{"compound": "the reaction CH3CH* → CH3C* + H* on Mo(111)", "method": "RPBE//rev-vdW-DF2", "forward activation barrier from the adsorbed reactant [eV]": 0.42}
{"compound": "elementary step Ta(NH₂)Br* → Ta(NH₂)* + Br* on the N-terminated (10-11) surface of ε-phase TaN", "method": "r2SCAN+rVV10//rev-vdW-DF2", "remark": "the same calculation in rev-vdW-DF2 missed its lab check", "forward activation barrier from the adsorbed reactant [eV]": 0.62}
{"compound": "reaction Ti(CH3CH(CH3)O)4(NH2)* → Ti(CH3CH(CH3)O)3(NH2)* + CH3CH(CH3)O* on N/Ti-terminated TiN(100)", "method": "optB88-vdW//rev-vdW-DF2", "remark": "the same calculation in rev-vdW-DF2 missed its lab check", "forward activation barrier from the adsorbed reactant [eV]": 1.31}
{"compound": "bond scission of adsorbed CH₃CHCHC that gives CH₂CHCHC* and H* on rhodium (211)", "method": "optB88-vdW//rev-vdW-DF2", "remark": "the same calculation in rev-vdW-DF2 missed its lab check", "forward activation barrier from the adsorbed reactant [eV]": 0.37}
{"compound": "Si(CH₃)(CHCH₂)* fragmentation step giving SiCH₃* + CH₂CH* on an Cu(111) slab", "method": "RPBE//rev-vdW-DF2", "remark": "the saddle has no imaginary mode on a rigid slab", "forward activation barrier from the adsorbed reactant [eV]": 0.69}
{"compound": "dissociation of an adsorbed C6 chain into CCCCC* and C* on the Si-terminated Mo₃Si(110) surface", "system": "chain-C6: a chain of bare carbon atoms", "method": "optB88-vdW//rev-vdW-DF2", "remark": "the same calculation in rev-vdW-DF2 missed its lab check", "forward activation barrier from the adsorbed reactant [eV]": 1.06}
{"compound": "H loss from SiH₂* to give SiH* and H* on the Si-terminated (210) facet of HfSi (axis convention b < c < a)", "method": "r2SCAN+rVV10//rev-vdW-DF2", "remark": "the same calculation in rev-vdW-DF2 missed its lab check", "forward activation barrier from the adsorbed reactant [eV]": 0.62}
{"compound": "surface reaction CHNH* → CNH* + H* on the Ni-terminated δ-Ni₂Si(100) surface (axes b < a < c)", "method": "rev-vdW-DF2", "remark": "this method missed its lab check", "forward activation barrier from the adsorbed reactant [eV]": 1.02}
{"compound": "dissociation of adsorbed SiClF₂ into SiF₂* and Cl* on Si-terminated CoSi₂(111)", "method": "optB88-vdW//rev-vdW-DF2", "remark": "the same calculation in rev-vdW-DF2 missed its lab check", "forward activation barrier from the adsorbed reactant [eV]": 0.45}
{"compound": "the reaction CHCHCHCC* → CCHCHCC* + H* on Ru(10-11)", "method": "RPBE//rev-vdW-DF2", "forward activation barrier from the adsorbed reactant [eV]": 0.50}
{"compound": "reaction cyclo[CH(SiCl2)CHCHCHCH]* → (Cp)* + SiCl2* on Si-terminated ZrSi2(021) (axes c < a < b)", "method": "optB88-vdW//rev-vdW-DF2", "remark": "the same calculation in rev-vdW-DF2 missed its lab check", "forward activation barrier from the adsorbed reactant [eV]": 0.50}
{"compound": "the reaction CoH(PF2)(PF3)* → Co(PF2)(PF3)* + H* on Al/Co-terminated CoAl(110)", "method": "RPBE//rev-vdW-DF2", "forward activation barrier from the adsorbed reactant [eV]": 0.15}
{"compound": "the reaction SiClN(CH3)2* → SiN(CH3)2* + Cl* on Mo/Si-terminated tetragonal MoSi2(110)", "method": "r2SCAN+rVV10//rev-vdW-DF2", "remark": "the same calculation in rev-vdW-DF2 missed its lab check", "forward activation barrier from the adsorbed reactant [eV]": 0.57}
{"compound": "CH₂C(ads) → CH₂(ads) + C(ads) on Si-terminated Mo₅Si₃(110)", "method": "r2SCAN+rVV10//rev-vdW-DF2", "remark": "the same calculation in rev-vdW-DF2 missed its lab check; the barrier may be too low, as DFT didn't follow the whole path", "forward activation barrier from the adsorbed reactant [eV]": 1.75}
{"compound": "bond scission of adsorbed CHCHCHCCCHO that gives CCHCHCCCHO* and H* on iridium (211)", "method": "r2SCAN+rVV10//rev-vdW-DF2", "remark": "the same calculation in rev-vdW-DF2 missed its lab check", "forward activation barrier from the adsorbed reactant [eV]": 0.53}
{"compound": "reaction Ru(acac)2* → Ru(CH3C(O)CC(CH3)O)(acac)* + H* on Ru/Si-terminated CsCl-type RuSi(110)", "system": "acac: acetylacetonate", "method": "optB88-vdW//rev-vdW-DF2", "remark": "the same calculation in rev-vdW-DF2 missed its lab check", "forward activation barrier from the adsorbed reactant [eV]": 2.20}
{"compound": "HfN(100), Hf/N-terminated: C₂H₆* → 2 CH₃*", "method": "RPBE//rev-vdW-DF2", "remark": "the program warned about an electronic state; the reactant is unbound in this method, so this means little", "forward activation barrier from the adsorbed reactant [eV]": 2.52}
{"compound": "the reaction Al(CH3)Br2* → AlBr2* + CH3* on Al/Sc-terminated Al3Sc(111)", "method": "rev-vdW-DF2", "remark": "this method missed its lab check", "forward activation barrier from the adsorbed reactant [eV]": 0.90, "transition-state energy relative to the gas-phase reactant [eV]": -1.01}
{"compound": "the reaction CCC* → C2* + C* on Al-terminated Al3Ti(110)", "method": "optB88-vdW//rev-vdW-DF2", "remark": "the same calculation in rev-vdW-DF2 missed its lab check; the surface itself rearranges; the barrier may be too low, as DFT didn't follow the whole path", "forward activation barrier from the adsorbed reactant [eV]": 2.35}
{"compound": "CH₃CCHC(CH₃)O* → CH₃CCHCCH₃* + O* on Al/Ir-terminated IrAl(110)", "method": "r2SCAN+rVV10//rev-vdW-DF2", "remark": "the same calculation in rev-vdW-DF2 missed its lab check", "forward activation barrier from the adsorbed reactant [eV]": 0.54}
{"compound": "dissociation of adsorbed SiFI₃ into SiFI₂* and I* on Si-terminated NbSi₂(10-12)", "method": "RPBE//rev-vdW-DF2", "remark": "the reactant is unbound in this method, so this means little", "forward activation barrier from the adsorbed reactant [eV]": 0.00}
{"compound": "CH₃NH* → CH₃N* + H* on Si/Ti-terminated Ti₅Si₃(0001)", "method": "optB88-vdW//rev-vdW-DF2", "remark": "the same calculation in rev-vdW-DF2 missed its lab check; the program warned about an electronic state", "forward activation barrier from the adsorbed reactant [eV]": 0.40}
{"compound": "the reaction C2* → 2 C* on Al-terminated Al3Ta(110)", "method": "RPBE//rev-vdW-DF2", "remark": "a much lower path may exist", "forward activation barrier from the adsorbed reactant [eV]": 2.37}
{"compound": "reaction Ir(CH3C(O)CHC(CH2)O)(acac)* → Ir(acac)* + CH3C(O)CHC(CH2)O* on Si-terminated IrSi(011) (axes b < a < c)", "system": "acac: acetylacetonate", "method": "RPBE//rev-vdW-DF2", "remark": "the barrier may be too low, as DFT didn't follow the whole path; the barrier may be far too high, as the path may not begin at the reactant's lowest pose", "forward activation barrier from the adsorbed reactant [eV]": 0.30}
{"compound": "the reaction CH3CH2CH2CH3* → CH3CH2CH2CH2* + H* on Co/Si-terminated CoSi(100)", "method": "rev-vdW-DF2", "remark": "this method missed its lab check; the barrier may be too low, as DFT didn't follow the whole path", "forward activation barrier from the adsorbed reactant [eV]": 0.77, "transition-state energy relative to the gas-phase reactant [eV]": 0.21}
{"compound": "the reaction Al(CH3CH(CH2)CH3)2Cl* → Al(CH3CH(CH2)CH3)2* + Cl* on Al/Rh-terminated RhAl(110)", "method": "optB88-vdW//rev-vdW-DF2", "remark": "the same calculation in rev-vdW-DF2 missed its lab check; an adsorbate has partly split", "forward activation barrier from the adsorbed reactant [eV]": 0.23}
{"compound": "hydrogen loss from adsorbed CHNH₂ (CHNH₂* → CNH₂* + H*) on the Ni/Si-terminated NiSi(010) slab with bulk axes b < a < c", "method": "r2SCAN+rVV10//rev-vdW-DF2", "remark": "the same calculation in rev-vdW-DF2 missed its lab check", "forward activation barrier from the adsorbed reactant [eV]": 1.29}
{"compound": "the reaction CH3N(C)CH2CNCH3* → CH3N(C)CH2CNCH2* + H* on Ni(111)", "method": "rev-vdW-DF2", "remark": "this method missed its lab check", "forward activation barrier from the adsorbed reactant [eV]": 1.16}
{"compound": "the reaction CH2CHNH2* → CH2CHNH* + H* on Al/Ni-terminated NiAl(110)", "method": "RPBE//rev-vdW-DF2", "forward activation barrier from the adsorbed reactant [eV]": 0.97, "transition-state energy relative to the gas-phase reactant [eV]": 1.01}
{"compound": "the reaction CH2CH* → C2H2* + H* on Si-terminated TaSi2(10-12)", "method": "optB88-vdW//rev-vdW-DF2", "remark": "the same calculation in rev-vdW-DF2 missed its lab check", "forward activation barrier from the adsorbed reactant [eV]": 0.63}
{"compound": "the reaction SiClI3* → SiClI2* + I* on Si-terminated C54-TiSi2(111)", "method": "RPBE//rev-vdW-DF2", "remark": "the reactant is unbound in this method, so this means little", "forward activation barrier from the adsorbed reactant [eV]": 0.31}